Simulation summary

CrRh (space group P4/mmm) by r²SCAN -> net magnetic moment μ 0.00 μB per atom
NdSn2Sb2 (space group Fmmm) by r2SCAN+rVV10 (remark: 4f moments left out) -> net magnetic moment μ 0.00 μB per atom
Y6Ni16Si7 (space group Fm-3m) by PBEsol+DMFT at 600 K with a fixed double counting, paramagnetic -> DMFT bandgap Eg in the PM phase 0.0 eV, correlation-induced mass enhancement calculated with DMFT 1.3, linear specific-heat coefficient γ (DMFT, per f.u.) 64.7 mJ/(mol K²), largest instantaneous local magnetic moment along one axis from DMFT 1.00 Bohr magnetons, largest long-lived local moment along one axis in paramagnetic DMFT 0.1 Bohr magnetons
KAlSi (space group P4/nmm) by r²SCAN -> V/N 24.9 Å³/atom
RbCoO2 (space group C222) by r2SCAN+U -> maximum atomic magnetic moment μ_max 2.76 Bohr magnetons, μ_0M_s 0.13 T, ferromagnetic stabilization energy relative to the lowest competing magnetic order -245.5 meV per magnetic atom
CrFe2As (space group Cmcm), double counting: fixed, kelvin: 600 by PBEsol+DMFT at 600 K with a fixed double counting, paramagnetic -> DMFT bandgap Eg in the PM phase 0.0 eV, largest long-lived local moment along one axis in paramagnetic DMFT 3.2 Bohr magnetons, largest instantaneous local magnetic moment along one axis from DMFT 3.49 Bohr magnetons
Tl3W2Cl9 (space group R3m) by r2SCAN+U -> mass per unit volume 5.62 g/cm³, energy above the lowest-energy combination of other phases -12 meV atom⁻¹
CsCrICl2 (space group Pnma) by r2SCAN+rVV10 -> V/N 32.6 Å³/atom
full-Heusler Rh2ZrSn by r²SCAN -> V/N 17.1 Å³/atom
Cs2NaAcI6 (space group R-3) by r2SCAN+rVV10 -> net magnetic moment μ 0.00 μB per atom
MnFe2O2F4 (space group Pnnm) by HSE (remark: from a coarse k-mesh) -> HSE06 mean altermagnetic band splitting 0.001 eV
LiCr2F6 (space group P-31c) by GGA-PBE -> V/N 11.3 Å³/atom
Sr2CrMoO6 (space group I4/m) by r2SCAN+U+rVV10 -> mass per unit volume 5.82 g/cm³, energy above the lowest-energy combination of other phases -9 meV atom⁻¹
CsCd4Sb3 (space group P4/mmm) by r2SCAN+rVV10 -> mass per unit volume 6.20 g/cm³, cohesive energy 2.09 eV atom⁻¹, density of states at the Fermi level 0.071 per eV per atom
S2O3Cl4 (space group P1), no spin by r2SCAN+D4 -> mass per unit volume 2.18 g/cm³
LiAuI4 (space group P21/c) by HSE06+D3 -> net magnetic moment μ 0.00 μB per atom
NaCuNiF6 (space group P21) by r2SCAN+U -> V/N 11.7 Å³/atom
Cs2KOsO6 (space group P4mm) by r²SCAN -> mass per unit volume 4.90 g/cm³, energy above the lowest-energy combination of other phases 96 meV atom⁻¹, cohesive energy 4.12 eV atom⁻¹
Ra4BaO5 (space group P63/mmc) by r²SCAN -> V/N 22.9 Å³/atom
MnNiGe (space group P-62m) by r²SCAN (remark: the magnetic order is undecided) -> net magnetic moment μ 1.18 μB per atom
Ca2Ni3Mn2O12 (space group C2/m), element: Li by r2SCAN+U -> average lithium insertion voltage 3.93 V, Li insertion capacity 47 mAh/g
Cu4Be3B3S10 (space group C2) by GGA-PBE -> bulk modulus B0 101 GPa
TaBe3 (space group R-3m) by GGA-PBE -> bulk modulus B0 165 GPa
Na2CuO2 (space group Immm) by r²SCAN (remark: the magnetic order is undecided) -> net magnetic moment μ 0.20 μB per atom